Calculated properties

- Y3NiGa3Si2 (space group P31m), neutral Si vacancy, 27-atom cell: HSE06 D(E) averaged from about 0.4 eV below to about 0.4 eV above E<sub>F</sub> 0.335 states/eV per atom
- orthorhombic Mg<sub>2</sub>Ir<sub>3</sub>Zn<sub>3</sub> (space group No. 38), neutral V<sub>Ir</sub> center (site 1 of 2), 24-atom cell: LDA D(E) averaged from about 0.4 eV below to about 0.4 eV above E<sub>F</sub> 0.439 states/eV per atom
- monoclinic ordered Sn<sub>0.6</sub>Ge<sub>0.4</sub> (space group No. 8), As<sub>Ge</sub> center (next to 3 Ge and 1 Sn), 1 in 12: r²SCAN D(E) averaged from about 0.4 eV below to about 0.4 eV above E<sub>F</sub> 0.113 states/eV per atom
- tetragonal SrPd<sub>2</sub>ZnGa (space group No. 119), neutral V<sub>Pd</sub> center, 25-atom cell: r2SCAN+SOC D(E) averaged from about 0.4 eV below to about 0.4 eV above E<sub>F</sub> 0.427 states/eV per atom